- isolated Ir adatom on Cu(100) under 3% biaxial tensile strain: r2SCAN+rVV10 nearest Cu neighbor distance at the minimum-energy binding site 2.39 angstrom, adatom z coordinate at its ground-state site, with the clean surface's topmost atom at z = 0 1.38 angstrom, Bader charge at the lowest-energy site -0.54 e, unsigned Hirshfeld spin moment of the adatom in its ground-state adsorption site 0.45 Bohr magnetons